DFT results

compound, case, functional, remark, "free surface segregation energy E_seg (bulk Mo substitutional reference, most stable site on either fracture surface, exothermic negative) [eV]"
Bi at the Σ7 (321)[-111] symmetric tilt grain boundary in bcc Mo, one solute atom per 0.93 nm², DFT-r2SCAN, not checked against measurements, -4.64